Computed values

When one F atom captured by the N monovacancy in tantalum nitride (P-62m, No. 189) (F in 5-fold Ta coordination) is calculated with PBEsol on rescaled r2SCAN geometries (remark: not checked against measurements), the binding energy of interstitial F to the vacancy (positive if they attract, without zero-point energy) is 0.26 eV and the binding energy of interstitial F to the vacancy (positive if they attract, with zero-point energy from r2SCAN) is 0.31 eV.

When one F atom captured by the Al monovacancy in niobium trialuminide (I4/mmm, No. 139) (minimum-energy V_Al site, local environment of F: 1 Al, 2 Nb) is calculated with DFT-r2SCAN (remark: not checked against measurements), the binding energy of interstitial F to the vacancy (positive if they attract, without zero-point energy) is 1.52 eV and the binding energy of interstitial F to the vacancy (positive if they attract, with zero-point energy) is 1.54 eV.